Calculated properties

r²SCAN+rVV10 predicts that the band of the less bonded N-H stretch of hydrogen-bonded NH2 bonded to Hf and Si (one mode per cell) at the reacting site after the step N-HfCl3* + NH3 → N-HfCl2(NH2)* + HCl (earlier: HfCl4 binds at N-H and loses Cl as HCl) on (0001) surface of β-Si$_{3}$N$_{4}$ bearing 6.0 NH$_{2}$ and 6.0 NH per square nanometer (1.5 nm² per periodic cell) (remark: such values missed their lab check in r2SCAN+rVV10; the product may have lower forms; rough for a hydrogen-bonded group) has a fundamental frequency in the Morse oscillator model of 3357 1/cm.
r²SCAN+rVV10 predicts that the band of the O-H stretch of hydrogen-bonded OH bonded to Si (one mode per cell) at the reacting site before the step Ga-O-H* + HfCl4 → Ga-O-HfCl3* + HCl (earlier: GaMe3 binds at O-H and loses Me as CH4, then H2O replaces the grafted group's Me with OH, releasing CH4 (twice)) on alpha-cristobalite SiO$_{2}$ (101) surface carrying 4.9 × 10¹⁴ single silanols/cm² (1.6 nm² per periodic cell) (remark: such values missed their lab check in r2SCAN+rVV10; rough for a hydrogen-bonded group) has a fundamental frequency in the Morse oscillator model of 3324 1/cm.